Computed values

[GGA-PBEsol] Fe2MnNi4Pt (P4/mmm, no. 123) (remark: without LO-TO splitting): highest phonon wavenumber at q = 0 (without LO–TO splitting) = 291 cm-1
[GGA-PBEsol] tetragonal CaO3Ti perovskite, +0.8% [100] uniaxial strain: E_strain = 0.460 meV atom⁻¹, axial stress under uniaxial loading (tensile positive) = 1.915 GPa
[HSE06 hybrid DFT] LaAuZnBi2 (P3m1): computed band gap = 0.00 eV
[MS-PBEl] AlB2-type B2Zr (P6/mmm, no. 191), +1% [0001] uniaxial strain: density of states within about 0.2 eV of the Fermi energy = 0.105 states/eV per atom, E_strain = 1.127 meV atom⁻¹, axial stress under uniaxial loading (tensile positive) = 3.756 GPa
[BLYP+U] LuSb2O4Cl (P4/mmm): mean atomic volume = 16.8 Å3/atom
[WC] AgCuO4Pd (Imma, no. 74) (remark: doubtful: it includes the strain energy of another functional's geometry): enthalpy of formation = -0.43 eV per atom
[HSE06 hybrid DFT] BiO7Y3 (Cmcm, no. 63): computed Eg (direct) = 3.040 eV
[HSE06 hybrid DFT] ordered Sc0.5Ga0.25Al0.25N (P4mm, no. 99): crystallographic density Dx = 4.930 g/cm3, nearest-neighbor distance averaged over all atoms = 2.033 angstrom, lattice constant a = 3.104 angstrom, lattice parameter c = 8.483 angstrom, average Ga-site bond length (6 nearest neighbors) = 2.146 angstrom
[mBEEF] Ag2InAsS4 (Ama2): hole effective mass (harmonic mean over directions) = 0.656 m₀
[HSE06 hybrid DFT] Cr3Ge (Fm-3m, no. 225), biaxial ε∥ = -0.5%, (111) plane: magnetic moment = 0.50 μB/atom
[r2SCAN meta-GGA] BiPbPd6 (Amm2, no. 38): crystallographic density Dx = 12.84 g/cm3, nearest-neighbor distance averaged over all atoms = 2.876 angstrom, lattice constant a = 8.166 angstrom, b-axis length = 5.787 angstrom, lattice parameter c = 17.32 angstrom
[optB88-vdW] InNaP (P-1, no. 2) (remark: doubtful: it includes the strain energy of another functional's geometry): enthalpy of formation = -0.34 eV per atom
[r2SCAN-L] AsBi5Ga6 (C222, no. 21): computed band gap = 0.00 eV
[OFR2] HfZrTaSe6 (P3m1), +1% biaxial strain in the (0001) plane, other dimensions held: density of states within about 0.2 eV of the Fermi energy = 0.327 states/eV per atom
[GGA-PBEsol] KYbBr3 (Pm-3m), -0.75% biaxial strain in the (111) plane (remark: 4f levels left out): E_strain = 0.402 meV atom⁻¹, mean in-plane stress (negative in compression) = -0.234 GPa
[r2SCAN meta-GGA] ScCu7O12 (Im-3), +3% biaxial strain in the (110) plane, other dimensions held: computed band gap = 0.00 eV